Crystal; Case; Theory; Remark; log₁₀ of the uptake selectivity ratio, oxidized Co over SiO₂, at 250 °C; log₁₀ of the uptake selectivity ratio, oxidized Co over SiO₂, at 400 °C
wurtzite CoO(0001) with 5.7 bridging OH per nm² (a model of cobalt's native oxide) versus amorphous SiO2 with 4.1 OH per nm²; initial uptake of MoOF4 with no inhibitor, precursor pressure at the surface 10 Pa; transition-state theory on HSE06-D3(BJ)//r²SCAN+rVV10 (no better than guessing on published processes); "r2SCAN+rVV10 missed its lab check on sticking probabilities; first steps on ideal surfaces, not a film's selectivity; one patch of a glass that a learned potential made; the slab has a lower form; this approach missed its lab check on selectivity; uptake on oxidised Co may be too high"; 0.2; 1.0